Computed values

Task: estimate the r2SCAN on r2SCAN+rVV10 geometries result for a slab model of the orthorhombic Pca21 ZrO2 (100) surface (free-standing, 6 cation layers) (polar axis c, 1×2 cell, bare, doped with 1 Al for Zr and 1 interstitial H per 51 Å² cell, dopants in the second cation layer) (remark: the same calculation in r2SCAN+rVV10 missed its lab check; the doped film is only metastable; the doped film is only metastable with the dopants in the middle).
Answer: solute segregation energy E_segr from the film's mid-thickness (negative for favourable segregation) -0.246 eV per Al